Task: estimate the DFT-r2SCAN result for an O atom (bonded to 2 In and 1 Ga; 2.74 Å from the defect) at an O vacancy holding one H (charge -1; as H on metal; the missing O was bonded to 2 In and 1 Ga; nearest metals In at 1.8 Å, Ga at 2.1 Å, In at 2.4 Å, In at 3.5 Å and Ga at 3.5 Å) in a-InGaZnO4 obtained at a quenching rate of 270 K ps⁻¹ (remark: not checked against measurements; a learned potential made the glass; it may ionize in a larger cell; metals trap two of the electrons, and in HSE06 such forms are almost never as stable as charge +1; without the cell's charged background, about 0.2 eV higher per unit of positive charge; with the core hole its sign may differ).
Answer: O 1s binding energy shift in the initial-state approximation, relative to the O mean in the pristine film -0.45 eV and initial-state chemical shift of the O 1s XPS binding energy from the same atom's defect-free value -0.14 eV